First-principles data

Within DFT (PBEsol), rhombohedral MgMn4O8 in #166 is found to have an atomic volume of 10.3 A^3/atom.

Within r2SCAN+D3(BJ), trigonal CdZnAsI in #156 is found to have a theoretical smallest direct gap of 0.607 eV.